crystal & theory & length of the breaking Ru-C bond in the transition state [angstrom] & TS imaginary mode frequency with a frozen slab (absolute value) [cm^-1] & net Bader charge of the adsorbate at the transition state [e] & change in forward activation energy on including zero-point energy [eV] \\
\hline
the reaction Ru(C2H4)F4* → RuF4* + C2H4* on Ru(0001) & rev-vdW-DF2 & 2.99 & 57 & -1.38 & -0.11 \\